Computed values

LDA run on trigonal Sc3ZnAl3Ge2 in P31m, Ga-on-Ge substitution (Ga(Ge)), 1 in 6 finished: density of states within about 0.4 eV of the Fermi energy = 0.504 states/eV per atom
r2SCAN run on monoclinic Ga3BP2Sb2 in Cm finished: density of states within about 0.4 eV of the Fermi energy = 0.046 states/eV per atom